{"compound": "epsilon-NiIn", "method": "TASK", "remark": "not checked against measurements", "areal ballistic conductance for transport normal to the (0001) plane [×10¹⁵ S/m²]": 0.918, "areal ballistic conductance for transport normal to the (10-10) plane [×10¹⁵ S/m²]": 0.333, "areal ballistic conductance for transport normal to the (11-20) plane [×10¹⁵ S/m²]": 0.337, "areal ballistic conductance for transport normal to the (10-11) plane [×10¹⁵ S/m²]": 0.714, "direction-averaged specific Sharvin conductance [×10¹⁵ S/m²]": 0.570}
{"compound": "gas-phase reaction Ga(iBu)Cl2 → GaHCl2 + Me2C=CH2", "method": "r2SCAN-D4//PBE0-D3(BJ)", "remark": "not checked against measurements", "enthalpy change of the reaction at 298 K [kJ mol⁻¹]": 109.5}
{"compound": "(101)-oriented α-cristobalite SiO2 with a single-silanol surface concentration of 4.9 × 10¹⁴ cm⁻²", "system": "N atom (in C4H12N2Si; bonded to 2 C and Si; N-C 1.45 Å, N-Si 1.69 Å) of the adsorbed product of the step O-SiH(NMe2)2* + H → O-SiH(NMe2)(NMeCH2)* + H2 (earlier: SiH(NMe2)3 binds at O-H and loses NMe2 as HNMe2), coverage 0.61 per nm²", "method": "PBEsol ΔSCF on r2SCAN+rVV10 geometries", "remark": "its lab check passed, but had no case like this; the product may have lower forms", "nitrogen 1s ionisation energy referred to the adsorbate-free surface's vacuum level after calibration against a single measured line [eV]": 404.28}
{"compound": "three-step thermal ALD of Rh on the Rh(111) surface with sequential RhCl3, O2 and H2 exposures", "system": "doses: 10 Pa for 2 s then 100 Pa for 10 s then 100 Pa for 10 s, with 5 s purges", "method": "a mean-field microkinetic model on RPBE//rev-vdW-DF2 (worse than guessing on published processes)", "remark": "this model missed its lab check", "lower limit of the ALD temperature window (scanned from 50 to 400 °C) [°C]": 50, "T_max of the ALD window (temperature scan from 50 to 400 °C) [°C]": 125}